First-principles data

r²SCAN run on Y2S3 in Fddd, orthorhombic finished: longest Y bond length in the first coordination shell = 2.779 Å